Task: estimate the GGA-PBEsol result for tetragonal MoIr2 (I41/amd).
Answer: average volume per atom 14.4 Å³/atom